Simulation summary

pristine platinum (111) surface, one impact of a neutral 6.8 eV Xe atom, incidence angle 30° from the surface normal, impact parameters 1.18 and 1.58 Å to two top-layer Pt atoms, slab at 0 K, depth measured from the topmost host atom, positive inward by r2SCAN molecular dynamics (remark: one trajectory, not a mean) → E_kin,slab(t = 369.2 fs) 2.03 eV
fluorinated monoclinic HfO2(-111) with 18.3 × 10¹⁴ F atoms/cm², one impact of a neutral 25 eV H atom, incident along the normal, aimed at a point 0.1 Å from the highest Hf atom, on a line that passes 0.54 Å from F 1.8 Å above the top and 0.10 Å from Hf at the top, slab at 0 K, depths below the host's highest atom, negative above it by r2SCAN molecular dynamics (remark: one trajectory, not a mean) → E_kin,slab(t = 0.1 fs) 0.00 eV, E_kin,slab(t = 1 fs) 0.00 eV, E_kin,slab(t = 2 fs) 0.00 eV, E_kin,slab(t = 2.9 fs) 0.00 eV, E_kin,slab(t = 3.9 fs) 0.12 eV, E_kin,slab(t = 4.9 fs) 0.66 eV